DFT results

Compound	Symmetry	Case	Functional	Result
NbAlB4	Pmmm	-1.2% biaxial strain parallel to (100)	DFT (PBE)	electronic density of states near the Fermi level (within about 0.2 eV) 0.218 states/eV per atom; E(ε) − E(0) 4.556 meV per atom; mean in-plane stress σ_∥ (positive = tensile) -6.960 GPa
Co3Pt2Pd	P4/mmm	uniaxial [110] strain of +1.6%, laterally clamped	DFT (PBEsol)	electronic density of states near the Fermi level (within about 0.2 eV) 1.186 states/eV per atom; spin polarization around the Fermi energy -69.70 %; largest local magnetic moment (spin contribution) 1.867 Bohr magnetons; uniaxial stress (tension positive) 5.406 GPa